Crystal	Space group	Method	Result
Zr3PdAu5Al3	Imm2	GGA-PBEsol	formation energy from the elements -0.64 eV/atom
AsBCd3O3	P6_3/mmc	GGA-PBEsol	compression modulus 77 GPa